CCSD(T)//ωB97X-D3(BJ) run on dissociative electron attachment to gas-phase IrO₂I₂ yielding I⁻ and IrO₂I (remark: not checked against measurements; some of this molecule's thresholds have a large triples correction) finished: thermochemical threshold energy at 0 K = -2.61 eV
PBEsol ΔSCF on r2SCAN+rVV10 geometries run on O-terminated TiN(111) (1 ML of O on the sites of the next N layer, with H on one third of the O atoms), O atom (bonded to 3 Ti of the surface) of adsorbed atomic O, surface concentration Γ = 1.08 nm⁻² (remark: its lab check passed, but had no case like this; an idealized termination; a bond of the surface opens) finished: core-level O 1s binding energy (from the Fermi level, calibrated to one measured line) = 530.75 eV
RPBE + transition-state theory with r2SCAN vibrations run on pentatungsten trisilicide (W₅Si₃) (space group I4/mcm), W–vacancy pair on the Si sublattice (remark: the same calculation in r2SCAN missed its lab check on diffusion in compounds; a lower path may exist) finished: log10 of the defect's own diffusion coefficient in cm²/s at 300 °C (in the basal plane) = -43.2
r2SCAN+rVV10 on rescaled rev-vdW-DF2 geometries run on single Ge_Al defect 4.0 Å beneath the Al-terminated Al₃Ta(110) surface (remark: the same calculation in rev-vdW-DF2 missed its lab check on pure metals) finished: substitution energy (Ge taken from solid Ge, Al returned to solid Al) = 0.45 eV
r2SCAN with spin–orbit coupling run on C14 LaOs₂, r2SCAN-relaxed structure finished: mean Fermi velocity = 3.02 ×10⁵ m/s
r2SCAN+rVV10//rev-vdW-DF2 run on reaction tmm* + O* → CH2C(CH)CH2* + OH* on Mo(111), tmm: trimethylenemethane (remark: not checked against measurements) finished: reaction energy (each species adsorbed separately) = 0.60 eV
optB88-vdW//rev-vdW-DF2 run on adsorbed Al(CH₃)F₂ on Al/Co-terminated CoAl(110) (remark: the same calculation in rev-vdW-DF2 missed its lab check on binding energies; some starts fell apart, so it may be short-lived) finished: harmonic free energy of adsorption at 10 Pa (200 °C) = -0.40 eV, harmonic free energy of adsorption at 10 Pa (300 °C) = -0.14 eV, harmonic free energy of adsorption at 10 Pa (400 °C) = 0.13 eV
transition-state theory on HSE06-D3(BJ)//r2SCAN+rVV10 run on H-passivated Ge(100)-2×1 with each dimer atom bonded to one H, reaction Ge-H* + BCl3 → Ge-BCl2* + HCl, surface cell area 1.28 nm², p = 10 Pa (remark: r2SCAN+rVV10 missed its lab check on sticking probabilities; with estimated vibrations) finished: log10 of the net rate per site in s⁻¹, ignoring competing reactions (150 °C) = -11.8, log10 of the net rate per site in s⁻¹, ignoring competing reactions (250 °C) = -9.5, log10 of the net rate per site in s⁻¹, ignoring competing reactions (350 °C) = -7.9, log10 of the net rate per site in s⁻¹, ignoring competing reactions (450 °C) = -6.7
r2SCAN+rVV10 run on one Pd atom on free-standing single-layer h-BN with a tetravacancy (one N and its three neighbours) having 6 H-terminated rim atoms, one H each, at its landing site finished: Bader charge of Pd = 0.02 e, Hirshfeld moment of Pd = 0.00 μB, net spin moment = 0 μB, shortest Pd-N distance = 2.17 Å, shortest Pd-B distance = 2.33 Å
DFT-PBEsol run on fcc Rh Σ3 (22-1)/(001) [1-10] asymmetric tilt grain boundary (remark: the same calculation in r2SCAN missed its lab check) finished: grain boundary energy = 1.275 J/m²
RPBE//r2SCAN+rVV10 run on HfF4(100), reaction Hf(CH3)2* + F* + CH4(g) → Hf(CH3)3* + HF(g) at a top Hf atom (originally bonded to 6 F), 1.52 nm² cell (remark: not checked against measurements) finished: reaction energy of the ligand's uptake = 3.35 eV
PBE0-D3(BJ)/SMD//B3LYP-D4 run on ethylenediamine-assisted hydrolysis of the Si–N bond in the silicon nitride cluster model Si(OH)₃-N(SiH₃)₂ in aqueous solution, 3 additional explicit H₂O, etchant at 1 mol L⁻¹, associative reaction path (remark: this method missed its lab check; ωB97M-V's Si-N barriers are far below those from measured etch rates) finished: Gibbs energy barrier at 25 °C (largest rise from the reactants or any minimum reached first) = 63.8 kJ/mol, log10 of the Eyring rate per bond in s⁻¹ (25 °C, 1 mol/L of etchant) = 1.6